Simulation summary

Compound	Space group	Case	Theory	Ionization energy [eV]
indium sulfide (In₂S₃)	P2₁/m, #11	(100) face, 12.4 Å thin film	TASK	7.27
As2 Ga1 In2 Sb1	I4̄m2, #119	(100) face, 4.3 Å thin film	PBEsol	4.73